Calculated properties

1. rearranged form of bare monoclinic HfO2(001), then modified (O replaced by 2 F: 2.8 per nm²), recoil ejection of HfF from the surface, kick along the outward normal to the group HfF as a whole with ligands that it shared with its neighbours, which has 4 Hf-O, 1 Hf-F and 1 F-Hf bonds to the surface and whose Hf lies 1.21 Å below the highest atom, 1.06 nm² cell at 0 K: r2SCAN molecular dynamics (remark: not checked against measurements) estimated final outward KE of escaped HfF2O following a recoil of 21.16 eV 1.78 eV, estimated final outward KE of escaped HfF2O following a recoil of 22.16 eV 5.22 eV, estimated final outward KE of escaped HfF2O following a recoil of 28.61 eV 13.00 eV